Computed values

compound  space group  theory  result
BiSn  Fm-3m  r²SCAN+rVV10  heat of formation 0.07 eV atom⁻¹
Al2B5  C2/m  r²SCAN with the coupling to phonons  γ (r2SCAN, with SOC correction if any) 3.22 mJ/(mol K²)